{"formula": "tetragonal CaBa2N2", "sg": "No. 139", "xc": "PET-OMat-S (machine-learned potential)", "E_form [eV per atom]": -0.29}